Computed values

Compound; Space group; Case; Functional; Remark; Total reaction energy per atom removed [eV]
fluorine-terminated m-HfO₂(1̄11) with a F surface density of 18.3 nm⁻²; -; "reaction Hf* + 4 F* + 3 H2(g) → Hf vacancy + HfH3F(g) + 3 HF(g) at a top Hf atom (originally bonded to 6 F; already out on the surface, 6.3 Å from its lattice site), reconstructed surface, 1.31 nm² cell"; ωB97M-V//r2SCAN+rVV10; "r2SCAN+rVV10 missed its lab check on which materials etch; the surface has many rebuilt forms, and lower ones may exist; the surface is metastable, as it has a lower form"; 9.12
HfF₄(1̄11) slab; -; reaction Hf* + 4 F* + 4 Sn(acac)2(g) → Hf vacancy + Hf(acac)4(g) + 4 SnF(acac)(g) at a top Hf atom (originally bonded to 6 F), in-plane supercell area: 1.78 nm2; r2SCAN+rVV10; this method missed its lab check on which materials etch; 2.00
α-AlF₃(011̄2) with a single AlF₃ ad-unit; -; reaction Al* + 3 F* + 2 iPrOH(g) → AlF(OiPr)2(g) + 2 HF(g) at the added Al atom (originally bonded to 5 F), in-plane supercell area: 1.92 nm2; HSE06-D3(BJ)//r2SCAN+rVV10; r2SCAN+rVV10 missed its lab check on which materials etch; 4.08
ZnF₂(110) slab; -; reaction Zn* + 2 F* + 2 N2H4(g) → Zn vacancy + ZnF2(N2H4)2(g) at a top Zn atom (originally bonded to 5 F), in-plane supercell area: 1.65 nm2; r2SCAN+rVV10; not checked against measurements; 1.78
CdF₂(111) slab; -; reaction Cd* + 2 F* + 2 pyridine(g) → Cd vacancy + CdF2(py)2(g) (py = pyridine) at a top Cd atom (originally bonded to 7 F), in-plane supercell area: 1.50 nm2; HSE06-D3(BJ)//r2SCAN+rVV10; not checked against measurements; 2.43
SnF4(001); -; reaction Sn* + 4 F* + 2 Zn(C2H5)2(g) → Sn vacancy + SnF2(C2H5)2(g) + 2 ZnF(C2H5)(g) at a top Sn atom (originally bonded to 6 F), 1.65 nm² cell; rev-vdW-DF2//r2SCAN+rVV10; r2SCAN+rVV10 missed its lab check on which materials etch; 1.64
crystalline GaF₃; R-3c; etch reaction GaF3(s) + 3 CF3COOH(g) → Ga(CF3COO)3(g) + 3 HF(g); rev-vdW-DF2//r2SCAN+rVV10; only r2SCAN+rVV10 has a lab check's verdict; 1.85
glassy ZrF₄; -; reaction Zr* + 4 F* + 4 Zn(C2H5)2(g) → Zr vacancy + Zr(C2H5)4(g) + 4 ZnF(C2H5)(g) at a top Zr atom (originally bonded to 6 F), in-plane supercell area: 1.39 nm2; r2SCAN+rVV10; "this method missed its lab check on which materials etch; one site of one small amorphous model"; 7.99
fluorinated rutile SnO₂(110) (9.3 F/nm²); -; reaction Sn* + 4 F* + 2 CH3CN(g) → Sn vacancy + SnF4(CH3CN)2(g) at a top Sn atom (originally bonded to 5 O and 1 F), in-plane supercell area: 1.29 nm2; RPBE//r2SCAN+rVV10; "not checked against measurements; sensitive to the slab's thickness"; 2.02